DFT results

- A15 Mo<sub>3</sub>Sn: r2SCAN (remark: not checked against measurements) squared intraband plasma frequency in energy units, ħ²ω_p² 29.0 eV²
- hcp Ca in P63/mmc: PBEsol (remark: not checked against measurements) ħ²ω_p² (Drude, E ∥ a) 8.21 eV², c-axis Drude plasma energy squared 14.4 eV²
- elemental silver: r²SCAN+SOC (remark: not checked against measurements) squared intraband plasma frequency in energy units, ħ²ω_p² 86.6 eV²
- Mg<sub>2</sub>Cu<sub>3</sub>Si in P6<sub>3</sub>/mmc, hexagonal: r2SCAN (remark: not checked against measurements) ħ²ω_p² (Drude, E ∥ a) 21.2 eV², c-axis Drude plasma energy squared 46.0 eV²
- ThCr2Si2-type ScCo<sub>2</sub>Si<sub>2</sub>: RPBE (remark: not checked against measurements) ħ²ω_p² (Drude, E ∥ a) 10.6 eV², c-axis Drude plasma energy squared 22.2 eV²
- titanium aluminium carbide 312 MAX phase: r2SCAN (remark: not checked against measurements) ħ²ω_p² (Drude, E ∥ a) 15.0 eV², c-axis Drude plasma energy squared 2.62 eV²
- Cu3Au-type PdCu<sub>3</sub>: RPBE (remark: not checked against measurements) squared intraband plasma frequency in energy units, ħ²ω_p² 45.4 eV²
- Ru2Al3 in I4/mmm: r2SCAN (remark: not checked against measurements) ħ²ω_p² (Drude, E ∥ a) 24.4 eV², c-axis Drude plasma energy squared 9.35 eV²
- δ-Ni<sub>3</sub>Sb, a < b setting: PBEsol (remark: not checked against measurements) ħ²ω_p² (Drude, E ∥ a) 32.1 eV², b-axis Drude plasma energy squared 16.4 eV², c-axis Drude plasma energy squared 23.2 eV²
- hcp Ru in P63/mmc: r²SCAN+SOC (remark: not checked against measurements) ħ²ω_p² (Drude, E ∥ a) 72.6 eV², c-axis Drude plasma energy squared 91.7 eV²
- Pt<sub>2</sub>Al<sub>3</sub> in P-3m1, trigonal: r²SCAN+SOC (remark: not checked against measurements) ħ²ω_p² (Drude, E ∥ a) 34.3 eV², c-axis Drude plasma energy squared 15.8 eV²
- Al<sub>3</sub>Ni in Pnma, orthorhombic: PBEsol (remark: not checked against measurements) ħ²ω_p² (Drude, E ∥ a) 21.5 eV², b-axis Drude plasma energy squared 29.6 eV², c-axis Drude plasma energy squared 22.3 eV²
- pentatitanium trisilicide in P6<sub>3</sub>/mcm, hexagonal: PBEsol (remark: not checked against measurements) ħ²ω_p² (Drude, E ∥ a) 4.90 eV², c-axis Drude plasma energy squared 9.23 eV²
- calcium nickel nitride in P4<sub>2</sub>/mmc, tetragonal: PBEsol (remark: not checked against measurements) ħ²ω_p² (Drude, E ∥ a) 23.5 eV², c-axis Drude plasma energy squared 0.892 eV²
- YNi<sub>4</sub>Si in Cmmm, orthorhombic, a < b setting: r²SCAN+SOC (remark: not checked against measurements) ħ²ω_p² (Drude, E ∥ a) 14.6 eV², b-axis Drude plasma energy squared 25.2 eV², c-axis Drude plasma energy squared 18.5 eV²
- L12 ScPd<sub>3</sub> in Pm-3m, cubic: r²SCAN+SOC (remark: not checked against measurements) squared intraband plasma frequency in energy units, ħ²ω_p² 22.8 eV²
- LiRhAl2 in Fm-3m: r²SCAN+SOC (remark: not checked against measurements) squared intraband plasma frequency in energy units, ħ²ω_p² 53.2 eV²
- D022 VNi<sub>3</sub>: r2SCAN (remark: not checked against measurements) ħ²ω_p² (Drude, E ∥ a) 15.0 eV², c-axis Drude plasma energy squared 15.5 eV²
- hafnium lead carbide MAX phase: r2SCAN (remark: not checked against measurements) ħ²ω_p² (Drude, E ∥ a) 38.3 eV², c-axis Drude plasma energy squared 8.84 eV²
- rock-salt titanium monocarbide in Fm-3m, cubic: RPBE (remark: not checked against measurements) squared intraband plasma frequency in energy units, ħ²ω_p² 12.9 eV²
- VIr3 in Pm-3m: PBEsol (remark: not checked against measurements) squared intraband plasma frequency in energy units, ħ²ω_p² 31.0 eV²
- cubic zirconium trialuminide: r2SCAN (remark: not checked against measurements) squared intraband plasma frequency in energy units, ħ²ω_p² 46.4 eV²
- half-Heusler MgNiSb: PBEsol (remark: not checked against measurements) squared intraband plasma frequency in energy units, ħ²ω_p² 35.1 eV²
- titanium silicocarbide in P6<sub>3</sub>/mmc, hexagonal: RPBE (remark: not checked against measurements) ħ²ω_p² (Drude, E ∥ a) 17.1 eV², c-axis Drude plasma energy squared 14.7 eV²
- Heusler LuCu<sub>2</sub>In in Fm-3m, cubic: RPBE (remark: not checked against measurements) squared intraband plasma frequency in energy units, ħ²ω_p² 27.0 eV²
- LiCu<sub>2</sub>Ge in Fm-3m, cubic: RPBE (remark: not checked against measurements) squared intraband plasma frequency in energy units, ħ²ω_p² 52.3 eV²
- dinickel boride in I4/mcm, tetragonal: RPBE (remark: not checked against measurements) ħ²ω_p² (Drude, E ∥ a) 20.0 eV², c-axis Drude plasma energy squared 28.9 eV²
- Au<sub>3</sub>Cd in Pm-3m, cubic: PBEsol (remark: not checked against measurements) squared intraband plasma frequency in energy units, ħ²ω_p² 69.2 eV²
- AlB2-type vanadium diboride in P6/mmm, hexagonal: RPBE (remark: not checked against measurements) ħ²ω_p² (Drude, E ∥ a) 31.5 eV², c-axis Drude plasma energy squared 42.1 eV²
- Heusler MgNi<sub>2</sub>In: r²SCAN+SOC (remark: not checked against measurements) squared intraband plasma frequency in energy units, ħ²ω_p² 42.6 eV²
- Re<sub>2</sub>C in P6<sub>3</sub>/mmc, hexagonal: PBEsol (remark: not checked against measurements) ħ²ω_p² (Drude, E ∥ a) 25.7 eV², c-axis Drude plasma energy squared 62.3 eV²
- Ta<sub>2</sub>Be in I4/mcm, tetragonal: PBEsol (remark: not checked against measurements) ħ²ω_p² (Drude, E ∥ a) 15.4 eV², c-axis Drude plasma energy squared 27.0 eV²